Simulation summary

Crystal  Space group  System  Functional  Remark  Volume [Å³/atom]
monoclinic ordered Hf0.5Zr0.5O2  No. 14  -  MACE-MPA-0+D3(BJ) (machine-learned potential)  -  12.9
tetragonal PbSi4C5  No. 82  -  GFN1-xTB (tight binding)  -  12.1
tetragonal ScYN2  No. 123  uniaxial strain ∥ [110]: +0.8%  optB86b-vdW  -  13.1
zinc-blende HfC  F-43m  -  GGA-PBE  -  16.0
monoclinic ordered Sn0.5Si0.5O2  No. 7  (001)-plane biaxial strain: -1%  rigid-ion Morse (force field)  doubtful: it relaxed to a cell whose proportions differ from the given one's by over 8%  16.4
orthorhombic Al2LuLaO6  No. 51  (010)-plane biaxial strain: -3.6%  SevenNet-0 (machine-learned potential)  -  10.1
tetragonal AlScLa2O6  No. 123  at 4 GPa  GGA-PBE  -  12.0
tetragonal HgMnBa2S4  No. 123  ferromagnetic (001) planes stacked antiferromagnetically  GGA-PBE  -  30.2
tetragonal PbGeTi2O6  No. 107  -  GGA-PBE  -  14.0
monoclinic ordered ZrS0.25Se1.75  No. 6  -  r²SCAN+D3(BJ)  -  25.2
orthorhombic CrMoO6  No. 38  (001)-plane biaxial strain: +0.75%  r2SCAN meta-GGA  -  14.2
RuWO5  Amm2  -  PET-OMat-S (machine-learned potential)  -  13.4